{"formula": "Y2PdAu3Ga4", "sg": "P-4m2", "xc": "PET-OMat-S (machine-learned potential)", "elastic constant C44 [GPa]": 33.71, "ν_H": 0.386, "polycrystalline longitudinal sound velocity [km/s]": 3.594, "polycrystalline transverse sound velocity [km/s]": 1.550, "Debye temperature from elastic constants [K]": 193.0}
{"formula": "FeSeO4", "sg": "Cmcm", "xc": "HISS", "remark": "not the ground state; doubtful: it relaxed to a cell whose proportions differ from the given one's by over 8%", "computed energy band gap [eV]": 0.74}
{"formula": "Mg2LaSmCu4", "sg": "P-6m2", "case": "+1% uniaxial deformation along [0001], cell otherwise fixed", "xc": "DFT (PBEsol)", "remark": "doubtful", "electronic density of states near the Fermi level (within about 0.2 eV) [states/eV per atom]": 1.707}
{"formula": "In2Al3N3P2", "sg": "R3m", "xc": "vdW-DF-cx", "electronic density of states near the Fermi level (within about 0.2 eV) [states/eV per atom]": 0.079}